Sr$_2$Bi$_2$O$_2$Se$_3$ (No. 12), holes in the valence band / r²SCAN+SOC (remark: The undoped crystal's own electrons and holes change the coefficient by 10 μV/K or more up to 10¹⁸ per cm³ at 900 K, and the second set's often at heavier doping and lower temperature too. Those values hang on the gap, and on giving electrons and holes the same relaxation time. r2SCAN usually makes a gap too narrow. HSE06 gives these bands a gap of 1.25 eV) / thermopower S with 1e+18 carriers/cm³ at 300 K 422 μV K⁻¹ / thermopower S with 1e+19 carriers/cm³ at 300 K 235 μV K⁻¹ / thermopower S with 1e+20 carriers/cm³ at 300 K 110 μV K⁻¹ / thermopower S with 1e+21 carriers/cm³ at 300 K 36 μV K⁻¹
rocksalt ScSe, at a temperature of 600 K / r2SCAN meta-GGA (remark: metallic, and in good metals electrons carry most of the heat; by r2SCAN, their part is 11 W/(m K) at 300 K; the lattice part leaves out scattering by electrons, so may be too high) / lattice thermal conductivity (k$_L$) 4.8 W/mK / κ$_L$ (isotopically pure) 4.8 W/mK / κ$_{ph}$ with boundary scattering for 100 nm grains 4.1 W/mK / lattice thermal diffusivity α$_L$ 2.4 mm²/s / isochoric volumetric heat capacity 2.01 MJ/(m³ K) / heat-capacity-weighted phonon–phonon linewidth in per cent of frequency 6.9
Ba$_2$RhNbO$_6$ (No. 194) / r2SCAN meta-GGA / average phonon frequency of the Ba atoms 101 cm^-1 / average phonon frequency of the Rh atoms 256 cm^-1 / average phonon frequency of the Nb atoms 258 cm^-1 / average phonon frequency of the O atoms 412 cm^-1
monoclinic Li$_2$SnO$_3$ (No. 15) / r2SCAN meta-GGA / atomic volume 10 Å^3/atom